{"compound": "Pd13In3", "space_group": "Amm2", "system": "Cd substituting for In (next to 1 In and 11 Pd), 1 in 6", "method": "r²SCAN+D3(BJ)", "remark": "doubtful: it includes the strain energy of another functional's geometry", "substitution energy [eV]": 0.76}
{"compound": "Cu2MgBa", "space_group": "R-3m", "system": "substitutional Ga impurity at the Mg site (Ga(Mg)), 1-in-8 replacement", "method": "r²SCAN+rVV10", "substitution energy [eV]": -0.76}